compound & symmetry & system & method & remark & result & experimental value \\
\hline
Pt2ZnAg & P4/mmm & neutral Zn-on-Pt antisite, 32-atom cell, from the pure elements & DFT (PBEsol) & - & defect formation energy -0.6 eV & - \\
ZnO & F-43m & (110) surface, 8.0 Å film & DFT (PBEsol) & - & ionization energy 6.0 eV & ZnO (P63mc): ionisation energy = 7.4 eV \\
Li4SiO4 & No. 2 & neutral O-site vacancy (VO) (site 3 of 4), 54-atom simulation cell & HSE06+D3(BJ) & - & theoretical widest gap near the Fermi level 4.206 eV; theoretical gap between filled and empty levels 4.206 eV & - \\
WMoS2Se2 & Cm & sheet, 5 layers & DFT (PBEsol) & - & electron affinity 4.1 eV & - \\
GeSi2 & No. 44 & - & DFT (PBE) & - & volume 22 Å³/atom & - \\
MgBeO2 (11-20) surface & No. 156 & thickness t = 10.5 Å & DFT (PBEsol) & - & electron affinity 1.8 eV & - \\
TiSSe & No. 186 & two-dimensional structure, layer count 5 & vdW-DF2 & - & work function 5.6 eV & - \\
Pb3SnTe2S2 & No. 123 & - & DFT (PBE) & doubtful: the cell and its end members may not have kept one structure & energy of mixing from Pb3SnS4 and Pb3SnTe4 in the P4/mmm structure 78.31 meV/atom & - \\
HfO2 & - & (001) surface slab, ca. 8 Å thick, outermost hafnium exchanged for silicon & DFT-LDA & - & ionization energy 7.4 eV & - \\
VSb2 (101) surface & No. 140 & thickness t = 4.2 Å & DFT (PBEsol) & - & mean distance to the nearest neighbour 2.526 Å; distance between the film's outermost nuclei 2.844 Å; shortest distance between two atoms 2.167 Å & - \\
CoCu (001) surface & No. 59 & thickness t = 20.1 Å & DFT (PBEsol) & - & work function 4.5 eV & - \\
AlPO4 & P21 & (001) surface, 13.5 Å film & vdW-DF-cx & doubtful: it includes the strain energy of another functional's geometry & surface energy 0.9 J/m2 & - \\
Na6BiSbO8 & No. 3 & - & MACE-MPA-0 (machine-learned potential) & - & shear modulus (Hill average) 39.50 GPa; Young's modulus (Hill average) 97.41 GPa; highest zone-centre vibration of the computed cell 592.8 cm⁻¹; Poisson's ratio (Hill average) 0.233; longitudinal speed of sound in a polycrystal 4.918 km/s; transverse speed of sound in a polycrystal 2.901 km/s & - \\
HfMnGe (10-10) surface & No. 189 & thickness t = 22.6 Å & r2SCAN meta-GGA & - & net moment 0.9 μB/atom & - \\
ordered Ge0.75Si0.25 & No. 8 & neutral Si-site vacancy (VSi) (site 1 of 3), 36-atom simulation cell & HSEsol & doubtful & net spin moment of the cell 0.000 μB & - \\
K8Ag2Au2BiSb3 & No. 8 & - & PET-OMat-S+D3(BJ) (machine-learned potential) & - & bulk modulus 19 GPa & - \\